First-principles data

When Ir4N (space group Pm-3m, #221) is calculated with mBEEF, the density of states within about 0.2 eV of the Fermi level is 1.335 states/eV per atom.